{"compound": "KHSeO3", "space_group": "P-1", "measured": "KHSeO3 (phase not stated): formation enthalpy -773.49 kJ/mol, or -1.3361 eV/atom (polycrystal, 298.15 K, solution calorimetry)", "method": "SCAN", "remark": "doubtful: it includes the strain energy of another functional's geometry", "E_f [eV per atom]": -1.36}
{"compound": "Pd₃FePt₄", "space_group": "P4/mmm", "method": "DFT (PBEsol)", "E_f [eV per atom]": -0.10}
{"compound": "C24H15F6O8BiS8", "space_group": "P-1", "method": "rVV10", "E_f [eV per atom]": -0.49}
{"compound": "ordered Sn₂.₅Ge₀.₅C₂", "space_group": "Cm", "method": "MACE-MPA-0 (machine-learned potential)", "E_f [eV per atom]": 0.72}